Calculated properties

Formula  Symmetry  Theory  E_form [eV atom⁻¹]
monoclinic V2O3H(OH)2  C2/m  r2SCAN  -1.91